{"compound": "tetragonal GaZnHf6", "space_group": "P4/mmm, No. 123", "method": "r²SCAN", "abs. cross section per particle volume (small sphere in water, 400–700 nm) [μm²/μm³]": 15, "abs. cross section per particle volume (small sphere in water, 700–1350 nm) [μm²/μm³]": 3.7}
{"compound": "LuSn2", "space_group": "Cmcm", "method": "r²SCAN", "abs. cross section per particle volume (small sphere in water, 400–700 nm) [μm²/μm³]": 15, "abs. cross section per particle volume (small sphere in water, 700–1350 nm) [μm²/μm³]": 4.5}
{"compound": "SnAs3", "space_group": "Pmm2", "method": "r²SCAN", "abs. cross section per particle volume (small sphere in water, 400–700 nm) [μm²/μm³]": 9.5, "abs. cross section per particle volume (small sphere in water, 700–1350 nm) [μm²/μm³]": 2.4}
{"compound": "orthorhombic AlIr2La2", "space_group": "Cmce, No. 64", "method": "r²SCAN", "abs. cross section per particle volume (small sphere in water, 400–700 nm) [μm²/μm³]": 13, "abs. cross section per particle volume (small sphere in water, 700–1350 nm) [μm²/μm³]": 5.8}
{"compound": "orthorhombic In3Zn8La3", "space_group": "Immm, No. 71", "method": "r²SCAN", "abs. cross section per particle volume (small sphere in water, 400–700 nm) [μm²/μm³]": 17, "abs. cross section per particle volume (small sphere in water, 700–1350 nm) [μm²/μm³]": 4.0}
{"compound": "orthorhombic Cu5Pd6S", "space_group": "Immm, No. 71", "method": "r²SCAN", "abs. cross section per particle volume (small sphere in water, 400–700 nm) [μm²/μm³]": 18, "abs. cross section per particle volume (small sphere in water, 700–1350 nm) [μm²/μm³]": 4.4}
{"compound": "YPtCuSi2", "space_group": "P4/nmm", "method": "r²SCAN", "abs. cross section per particle volume (small sphere in water, 400–700 nm) [μm²/μm³]": 19, "abs. cross section per particle volume (small sphere in water, 700–1350 nm) [μm²/μm³]": 8.2}
{"compound": "hexagonal Ga3PtTa2", "space_group": "P63/mmc, No. 194", "method": "r²SCAN", "abs. cross section per particle volume (small sphere in water, 400–700 nm) [μm²/μm³]": 11, "abs. cross section per particle volume (small sphere in water, 700–1350 nm) [μm²/μm³]": 5.0}
{"compound": "orthorhombic SnSb3", "space_group": "Pmm2, No. 25", "method": "r2SCAN+rVV10", "abs. cross section per particle volume (small sphere in water, 400–700 nm) [μm²/μm³]": 6.8, "abs. cross section per particle volume (small sphere in water, 700–1350 nm) [μm²/μm³]": 1.9}
{"compound": "tetragonal ZnAg6Mg2", "space_group": "P42/mnm, No. 136", "method": "r²SCAN", "abs. cross section per particle volume (small sphere in water, 400–700 nm) [μm²/μm³]": 22, "abs. cross section per particle volume (small sphere in water, 700–1350 nm) [μm²/μm³]": 0.88}
{"compound": "Mg2Ag7In2", "space_group": "Imm2", "method": "r²SCAN", "abs. cross section per particle volume (small sphere in water, 400–700 nm) [μm²/μm³]": 16, "abs. cross section per particle volume (small sphere in water, 700–1350 nm) [μm²/μm³]": 3.0}
{"compound": "BaSrPdAu", "space_group": "Amm2", "method": "r²SCAN", "abs. cross section per particle volume (small sphere in water, 400–700 nm) [μm²/μm³]": 25, "abs. cross section per particle volume (small sphere in water, 700–1350 nm) [μm²/μm³]": 8.1}
{"compound": "orthorhombic GaNb3N", "space_group": "Cmcm, No. 63", "method": "r²SCAN", "abs. cross section per particle volume (small sphere in water, 400–700 nm) [μm²/μm³]": 12, "abs. cross section per particle volume (small sphere in water, 700–1350 nm) [μm²/μm³]": 4.1}
{"compound": "hexagonal Co2Sc", "space_group": "P63/mmc, No. 194", "method": "r²SCAN", "abs. cross section per particle volume (small sphere in water, 400–700 nm) [μm²/μm³]": 14, "abs. cross section per particle volume (small sphere in water, 700–1350 nm) [μm²/μm³]": 4.1}
{"compound": "Fe3Co2", "space_group": "P4/mmm", "method": "r²SCAN", "abs. cross section per particle volume (small sphere in water, 400–700 nm) [μm²/μm³]": 14, "abs. cross section per particle volume (small sphere in water, 700–1350 nm) [μm²/μm³]": 6.0}
{"compound": "tetragonal MnSbO4", "space_group": "I41md, No. 109", "method": "r2SCAN+U", "abs. cross section per particle volume (small sphere in water, 400–700 nm) [μm²/μm³]": 3.6, "abs. cross section per particle volume (small sphere in water, 700–1350 nm) [μm²/μm³]": 5.2}
{"compound": "trigonal Sn3P2Se6", "space_group": "P-3, No. 147", "method": "r2SCAN+rVV10", "abs. cross section per particle volume (small sphere in water, 400–700 nm) [μm²/μm³]": 7.8, "abs. cross section per particle volume (small sphere in water, 700–1350 nm) [μm²/μm³]": 2.8}
{"compound": "orthorhombic ZnNiY2", "space_group": "Amm2, No. 38", "method": "r²SCAN", "abs. cross section per particle volume (small sphere in water, 400–700 nm) [μm²/μm³]": 23, "abs. cross section per particle volume (small sphere in water, 700–1350 nm) [μm²/μm³]": 6.0}
{"compound": "rhombohedral NbTi3S8", "space_group": "R-3m, No. 166", "method": "r2SCAN+rVV10", "abs. cross section per particle volume (small sphere in water, 400–700 nm) [μm²/μm³]": 17, "abs. cross section per particle volume (small sphere in water, 700–1350 nm) [μm²/μm³]": 4.3}
{"compound": "Sr7La", "space_group": "Fm-3m", "method": "r²SCAN", "abs. cross section per particle volume (small sphere in water, 400–700 nm) [μm²/μm³]": 61, "abs. cross section per particle volume (small sphere in water, 700–1350 nm) [μm²/μm³]": 9.0}
{"compound": "hexagonal Co3YSi2", "space_group": "P6/mmm, No. 191", "method": "r²SCAN", "abs. cross section per particle volume (small sphere in water, 400–700 nm) [μm²/μm³]": 20, "abs. cross section per particle volume (small sphere in water, 700–1350 nm) [μm²/μm³]": 5.3}
{"compound": "ScRhIrSi2", "space_group": "I-4m2", "method": "r²SCAN", "abs. cross section per particle volume (small sphere in water, 400–700 nm) [μm²/μm³]": 18, "abs. cross section per particle volume (small sphere in water, 700–1350 nm) [μm²/μm³]": 5.1}
{"compound": "orthorhombic ZnMgLa", "space_group": "Pmma, No. 51", "method": "r²SCAN", "abs. cross section per particle volume (small sphere in water, 400–700 nm) [μm²/μm³]": 21, "abs. cross section per particle volume (small sphere in water, 700–1350 nm) [μm²/μm³]": 4.2}
{"compound": "hexagonal Rh3Sc5", "space_group": "P63/mcm, No. 193", "method": "r²SCAN", "abs. cross section per particle volume (small sphere in water, 400–700 nm) [μm²/μm³]": 13, "abs. cross section per particle volume (small sphere in water, 700–1350 nm) [μm²/μm³]": 4.8}